Formula & Symmetry & Functional & Result \\
\hline
monoclinic C4H6O6Zn & P2_1/c & hybrid DFT (HSE06) & calculated direct band gap 4.13 eV; calculated SOC-corrected band gap 4.13 eV \\
monoclinic CsPb2CeCl8 & P2/m & hybrid DFT (HSE06) & calculated direct band gap 3.98 eV \\
orthorhombic GaCl2F & Pnna & r2SCAN+rVV10 & calculated direct band gap 4.42 eV \\
Cs2BaCu2F7 & I4/mmm & hybrid DFT (HSE06) & calculated direct band gap 0.66 eV \\
Tl2PdBr3F & Amm2 & hybrid DFT (HSE06) & calculated direct band gap 2.28 eV; calculated SOC-corrected band gap 1.57 eV; calculated smallest same-k valence-to-conduction gap with SOC 2.21 eV \\
rhombohedral Ca3VI8 & R-3m & r2SCAN+U+rVV10 & calculated direct band gap 2.94 eV; calculated SOC-corrected band gap 2.91 eV \\
monoclinic Y2SnF8 & C2/m & hybrid DFT (HSE06) & calculated direct band gap 6.14 eV; calculated SOC-corrected band gap 6.04 eV; calculated smallest same-k valence-to-conduction gap with SOC 6.07 eV \\
monoclinic Ra2CuCl6 & P2_1/c & r2SCAN+U+rVV10 & calculated direct band gap 1.61 eV; calculated SOC-corrected band gap 1.55 eV \\
monoclinic C17H10F5FeNO & P2_1 & hybrid DFT (HSE06) & calculated direct band gap 3.26 eV; calculated SOC-corrected band gap 3.22 eV \\
orthorhombic LiBa2Si3 & Fddd & hybrid DFT (HSE06) & calculated direct band gap 0.36 eV; calculated SOC-corrected band gap 0.34 eV; calculated smallest same-k valence-to-conduction gap with SOC 0.36 eV \\
monoclinic GaTiSe3 & P2_1/m & hybrid DFT (HSE06) & calculated direct band gap 0.89 eV \\
hexagonal K3TeS2 & P-62m & r2SCAN+rVV10 & calculated direct band gap 1.23 eV; calculated SOC-corrected band gap 0.44 eV \\